First-principles data

Ga4SiGeTe2 (I-4) by HISS+SOC (remark: doubtful: it includes the strain energy of another functional's geometry) => formation energy referenced to the I4̄2d phases of Ga₂SiTe and Ga₂GeTe 0.355 meV atom⁻¹